First-principles data

formula & space group & method & remark & ΔE$_{mix}$ vs. I4/mmm FeCo$_2$In$_4$ and I4/mmm FeCo$_2$Ga$_4$ [meV/atom] \\
\hline
FeCo$_2$InGa$_3$ & C2/m & HISS & doubtful & 18.82 \\